DFT results

MoNbN₂ (space group P6̄m2), -1% biaxial strain in the (0001) plane
functional: SevenNet-0 (machine-learned potential)
V/N: 10.6 Å^3/atom